Task: estimate the DFT (PBEsol) result for As substituting for Si in Pt3Si (space group C2/m) (1 in 8).
Answer: density of states within about 0.4 eV of the Fermi level 0.341 states/eV per atom